the (21-31) twin boundary in hcp Zr
functional: PBEsol + Landauer transport
remark: the same calculation in r2SCAN missed its lab check; may depend on the cell's size
specific resistance: 2.87 fΩ m²
mean electron reflection probability: 59.8 %
Landauer conductance per area: 0.2087 ×10¹⁵ S/m²

bcc Mo(110) / AlAu2-terminated P21/m AuAl(101) junction, bottom-to-top order, 13:3 surface-cell match, maximum strain 1.7%, 6° twist between close-packed rows of successive crystals
functional: r²SCAN + Landauer transport
remark: this method missed its lab check on sharp joins of pure metals; an idealized interface; a layer is distorted or partly rebuilt; may not be converged; a lower structure may exist
specific resistance: 2.57 fΩ m²

bcc Mo(001) / Cu-terminated θ-CuAl2(001) junction, bottom-to-top order, 4:1 surface-cell match, maximum strain 2.5%, 45° twist between close-packed rows of successive crystals
functional: LAK + Landauer transport
remark: the same calculation in r2SCAN missed its lab check on sharp joins of pure metals; an idealized interface; a layer is distorted or partly rebuilt; a lower structure may exist
specific resistance: 4.04 fΩ m²
mean electron reflection probability (incident from the lower Mo): 83.7 %
mean electron reflection probability (incident from the upper CuAl2): 80.5 %
Landauer conductance per area: 0.2031 ×10¹⁵ S/m²

(11-25) twin boundary of TaN with the WC structure
functional: PBEsol + Landauer transport
remark: the same calculation in r2SCAN missed its lab check on pure metals' clean boundaries; sensitive to the cell, as the crystal has few channels
specific resistance: 69.6 fΩ m²
mean electron reflection probability: 70.4 %
Landauer conductance per area: 0.01012 ×10¹⁵ S/m²

symmetric tilt boundary on the (30-32) plane of hcp hafnium, rotation axis [1-210]
functional: PBEsol + Landauer transport
remark: the same calculation in r2SCAN missed its lab check
specific resistance: 2.66 fΩ m²
mean electron reflection probability: 58.4 %
Landauer conductance per area: 0.2197 ×10¹⁵ S/m²

hcp Ru(0001) / hcp Ru(0001) interface with 3.5 H atoms per nm² inserted, lower layer first, close-packed rows parallel
functional: r²SCAN + Landauer transport
remark: this method missed its lab check on sharp joins of pure metals; an idealized interface
specific resistance: 0.0366 fΩ m²
mean electron reflection probability: 5.81 %
Landauer conductance per area: 1.588 ×10¹⁵ S/m²